## BiCs<sub>3</sub>Cl<sub>6</sub> (space group P2<sub>1</sub>/c)
DD-RSH-CAM with spin-orbit coupling results
theoretical E<sub>g</sub>^dir − E<sub>g</sub> (DD-RSH-CAM): 0.02 eV

## TlOCl (space group Pmmn)
DD-RSH-CAM with spin-orbit coupling results
theoretical E<sub>g</sub>^dir − E<sub>g</sub> (DD-RSH-CAM): 0.36 eV

## Mg<sub>3</sub>TeS<sub>2</sub> (space group Cmc2<sub>1</sub>)
DD-RSH-CAM with spin-orbit coupling results
theoretical E<sub>g</sub>^dir − E<sub>g</sub> (DD-RSH-CAM): 0.00 eV

## Ba2BiScO6 (space group Fm-3m)
DD-RSH-CAM with spin-orbit coupling results
theoretical E<sub>g</sub>^dir − E<sub>g</sub> (DD-RSH-CAM): 0.00 eV

## LiBH<sub>4</sub> (space group Cmc2<sub>1</sub>)
DD-RSH-CAM results
theoretical E<sub>g</sub>^dir − E<sub>g</sub> (DD-RSH-CAM): 0.29 eV

## K2PdH4 (space group I4/mmm)
DD-RSH-CAM with spin-orbit coupling results
theoretical E<sub>g</sub>^dir − E<sub>g</sub> (DD-RSH-CAM): 0.09 eV

## rhombohedral perovskite GaLaO<sub>3</sub>
DD-RSH-CAM with spin-orbit coupling results
theoretical E<sub>g</sub>^dir − E<sub>g</sub> (DD-RSH-CAM): 0.08 eV

## AlMg<sub>2</sub>BiS<sub>5</sub> (space group P3m1)
DD-RSH-CAM with spin-orbit coupling results
theoretical E<sub>g</sub>^dir − E<sub>g</sub> (DD-RSH-CAM): 0.15 eV